Computed values

r²SCAN gives interstitial O in amorphous In-Ga-Zn-O with an In:Ga:Zn atomic ratio of 2:3:1 (charge -2, as an oxide ion, with O bonded to Ga at 1.84 Å, Ga at 2.00 Å, In at 2.06 Å, Zn at 2.14 Å) (remark: a learned potential made the glass) a highest harmonic LVM wavenumber of the defect in a rigid host of 665 cm⁻¹ and a Bader charge q_Bader of that O of -1.31 e.

r²SCAN gives F_O in low-density a-InGaZnO4 (5.53 g/cm³) (charge +1, as a fluoride ion, with F bonded to Ga at 1.92 Å, Zn at 2.10 Å, In at 2.32 Å) (remark: a learned potential made the glass) a highest harmonic LVM wavenumber of the defect in a rigid host of 418 cm⁻¹ and a Bader charge q_Bader of that F of -0.80 e.

r²SCAN gives interstitial O in amorphous In-Ga-Zn-O with an In:Ga:Zn atomic ratio of 1:1:4 (charge -2, as an oxide ion, with O bonded to Zn at 1.87 Å, Zn at 1.95 Å, In at 2.10 Å) (remark: a learned potential made the glass) a highest harmonic LVM wavenumber of the defect in a rigid host of 596 cm⁻¹ and a Bader charge q_Bader of that O of -1.29 e.

r²SCAN predicts that one added water molecule (whole or as two hydroxyls) in amorphous In-Ga-Zn oxide (In:Ga:Zn = 3:1:2) (charge 0, as two hydroxyls, with O bonded to Zn at 1.90 Å, Zn at 1.96 Å, and O bonded to Zn at 1.93 Å, Zn at 2.04 Å, Zn at 2.13 Å) (remark: a learned potential made the glass) has a highest harmonic LVM wavenumber of the defect in a rigid host of 3654 cm⁻¹ and a mean atoms-in-molecules (AIM) charge of that oxygen of -1.27 e.